Computed values

Hf2W3Tc2Zn [P4/mmm, tetragonal], compare: mixture
functional: RPBE against the same mixture relaxed again
energy in RPBE above the mixture of its competing phases: 63 meV per atom

YNbCo [P4/nmm, tetragonal], compare: mixture
functional: RPBE against the same mixture relaxed again
energy in RPBE above the mixture of its competing phases: -2 meV per atom

Hf2Ti2Pd [I4/mmm, tetragonal], compare: mixture
functional: RPBE against the same mixture relaxed again
energy in RPBE above the mixture of its competing phases: 52 meV per atom

calcium dicarbide [I4/mmm, tetragonal], compare: mixture
functional: RPBE against the same mixture relaxed again
energy in RPBE above the mixture of its competing phases: 82 meV per atom

HfMnZn2 [P6_3mc, hexagonal], compare: mixture
functional: RPBE against the same mixture relaxed again
energy in RPBE above the mixture of its competing phases: 17 meV per atom

ThGaSi [I4_1md, tetragonal], compare: mixture
functional: RPBE against the same mixture relaxed again
energy in RPBE above the mixture of its competing phases: 37 meV per atom

Ag4PtSe3 [P21/c], compare: mixture
functional: RPBE against the same mixture relaxed again
energy in RPBE above the mixture of its competing phases: 63 meV per atom

Fr4SrCdPo4 [I222, orthorhombic], compare: mixture
functional: RPBE against the same mixture relaxed again
energy in RPBE above the mixture of its competing phases: 13 meV per atom

NbPt3Si [P4/nmm, tetragonal], compare: mixture
functional: RPBE against the same mixture relaxed again
energy in RPBE above the mixture of its competing phases: 21 meV per atom

Th2TcCo3 [C2/m, monoclinic], compare: mixture
functional: RPBE against the same mixture relaxed again
energy in RPBE above the mixture of its competing phases: 79 meV per atom